First-principles data

silicon, Rh interstitial defect, charge 0, spin 1/2, about C2v symmetry, nucleus: Si with 4 Si at 2.35 to 2.36 Å, 4.53 Å from the atom with the most spin, mean of 4 alike | PBEsol on HSE06 geometries (remark: not a gapped ground state in this method; sensitive to the k-mesh; the isotropic part lacks core polarization) | ²⁹Si Fermi contact term: -10.4 MHz | ²⁹Si anisotropic hyperfine parameter b (with A∥ = a + 2b): -1.85 MHz
3C-silicon carbide, Si vacancy defect next to C-site O, 3C polytype, charge 0, spin 1, about C3v symmetry, nucleus: Si with 4 C at 1.88 to 1.89 Å, 4.65 Å from the atom with the most spin, mean of 3 alike | r²SCAN on HSE06 geometries (remark: the isotropic part lacks core polarization) | ²⁹Si Fermi contact term: -1.65 MHz | ²⁹Si anisotropic hyperfine parameter b (with A∥ = a + 2b): -0.36 MHz